DFT results

formula  space group  system  method  remark  surface energy γ [J/m^2]
Be₈Ge₁₆N₃₁PZn₈(0 1 1̄) slab  #1  -  r2SCAN  -  1.90
MnFe6Co  R-3m  (10-11) surface  r2SCAN  -  2.49
BaCa4Cu2N4  P4/ncc  (310) surface  r2SCAN  -  0.85
N₂RhSe₂Zr₂(101̄4) slab  #166  -  r2SCAN  -  0.66
Ca₃I₃P(2 1 0) slab  #214  -  r2SCAN  -  0.38
Ba₅F₁₂K₂(1 1 1) slab  #1  -  r2SCAN+rVV10  -  0.39
NbOs₂Ta₂(1 0 7) slab  #139  -  r2SCAN  -  2.63
Y5RhSn4  Cmcm  (115) surface  r2SCAN  -  0.89
Ag₂CdI₆Mg(101̄4) slab  #146  -  r2SCAN  -  0.09
ReN2H  R3m  (10-17) surface  r2SCAN+rVV10  may be polar  2.05
tricopper diborate(1 0 1) slab  #82  -  r2SCAN+U+rVV10  may be polar  0.64
B₄BiIn₃O₁₂(112̄0) slab  #167  -  r2SCAN  -  1.33
B₂NbO₆Rb(1 0 0) slab  #33  alternate slab termination  r2SCAN  -  0.44
B₂Mg₃N₄(1 1 2) slab  #68  -  r2SCAN  -  0.90
K₃S₁₅Sc₇Zr₃(0 0 1) slab  #8  -  PBEsol  -  0.34
Cu₂MgSiTe₄(0 1 0) slab  #31  -  r2SCAN+rVV10  -  0.31
sodium tetrathiotantalate(1 0 1) slab  #114  -  r2SCAN  -  0.23
Cu2NiSi  P21/m  (101) surface, no spin  r2SCAN  -  1.58
CdCuMgRhSb₂(1 1 0) slab  #9  -  r2SCAN+rVV10  -  1.01
Ga₂GeNi₃(202̄1) slab  #191  without spin polarization  r2SCAN  -  1.58
Cu2NiAl  P4mm  (001) surface, no spin  r2SCAN  -  1.73
delafossite copper(I) chromite(011̄2) slab  -  -  r2SCAN+U  -  1.15
F₁₂Ga₅H₆InO₆(101̄0) slab  #147  -  r2SCAN  perhaps lowered by a distortion  0.58
HfRu₄Si₂Zr(1 0 0) slab  #123  -  r2SCAN  may be polar  2.31